DFT results

## reaction Rh(C2H4)2(acac)(g) + 9 O2(g) → Rh(s) + 9 CO2(g) + 11/2 H2(g) + 2 H2O(g), acac: acetylacetonate
optB88-vdW//rev-vdW-DF2 results
remark: this method missed its lab check, putting depositions too far uphill
electronic reaction energy: -35.92 eV
reaction free energy with each gas at 1 bar (200 °C): -40.31 eV
reaction free energy with each gas at 1 bar (300 °C): -41.05 eV
reaction free energy with each gas at 1 bar (400 °C): -41.81 eV